Simulation summary

Q: What does PBEsol+SOC give for a slab model of the (010) surface of Lu1 Ni1 (around 8 Å in thickness)?
A: The density of states within about 0.2 eV of the Fermi energy is 0.720 states/eV per atom.

Task: estimate the PET-OMat-S (machine-learned potential) result for monoclinic Au5 Co2 Ni6 Pd1 [C2].
Answer: max. Γ phonon freq. (computed cell) 250.3 1/cm and enthalpy of mixing ΔH_mix from the Imm2 end members CoPd3Ni3 and CoAu3Ni3 -0.357 meV atom⁻¹

Q: What does r2SCAN meta-GGA give for monoclinic Ag1 Ga1 V2 [P2_1/m]?
A: The mean interatomic distance between silver and its 14 nearest neighbouring atoms is 2.944 angstrom.

Q: What does HSE06 hybrid DFT give for perovskite sodium iron trifluoride?
A: The enthalpy of formation is -2.70 eV/atom.

Task: estimate the HISS result for monoclinic K1 Li1 Mg1 O2 (1 0 0) [C2/m] (film 9.3 angstroms in thickness).
Answer: ionization potential (IP) 5.84 eV

Task: estimate the HSE06 hybrid DFT result for Ga2Al2P3Sb [P3m1].
Answer: enthalpy of formation -0.48 eV/atom

Q: What does HISS give for the (010) surface of HgZn3STe3 [Amm2] (8.5 Å film)?
A: The conduction band minimum below the vacuum level is 4.59 eV.

Q: What does HSE06 hybrid DFT give for orthorhombic Al3 Pd1 (1 0 0) [Pnma] (film 13.4 angstroms in thickness) (remark: doubtful)?
A: The density of states within about 0.2 eV of the Fermi energy is 0.285 states/eV per atom.

Q: What does HSE06 hybrid DFT give for orthorhombic Nb3 S8 Ta1 [Immm]?
A: The volume is 20.1 Å³/atom.

Q: What does r2SCAN+D3(BJ) give for a sheet of AsSe2 [C2/m] (3 layers)?
A: The ionization potential (IP) is 4.86 eV.

Task: estimate the HSE06 hybrid DFT result for trigonal Cl6 Cs1 In1 V1 (11-20) [P312] (film 9.8 angstroms in thickness) (remark: not the ground state; doubtful: the result may owe much to the strain of another method's geometry).
Answer: largest on-site spin moment 2.532 μ_B

Q: What does GW (G0W0 from r2SCAN) give for thortveitite (Sc2Si2O7) [C2/m]?
A: The calculated largest Eg near the Fermi energy is 7.502 eV and the calculated HOMO-LUMO gap is 7.502 eV.

Task: estimate the DFT (PBEsol) result for trigonal C2 Hf1 S2 Sc3 [P3m1].
Answer: density of states within about 0.2 eV of the Fermi energy 0.255 states/eV per atom, Voigt–Reuss–Hill shear modulus 108.6 GPa, aggregate Young's modulus Y (VRH) 261.5 GPa, elastic stiffness coefficient c11 288.8 GPa, elastic stiffness coefficient c12 74.64 GPa and elastic stiffness coefficient c13 76.95 GPa

Q: What does HSEsol give for an ultrathin sheet of rhombohedral sodium zirconium chloride [R-3] (3-layer-thick film)?
A: The calculated Eg (direct) is 5.040 eV and the hole effective mass mh* harmonically averaged over directions is 6.922 m_e.

Task: estimate the GW (G0W0 from PBE) result for the Au_Ag defect in rhombohedral Ag1 F6 V1 [R-3] (1/4 substitution).
Answer: calculated largest Eg near the Fermi energy 2.010 eV and calculated HOMO-LUMO gap 2.010 eV

Task: estimate the r2SCAN meta-GGA result for the neutral Al_Pt defect in tetragonal Al4 Ir3 Pt1 [P4/mmm] (32-atom supercell).
Answer: density of states within about 0.4 eV of the Fermi energy 0.223 states/eV per atom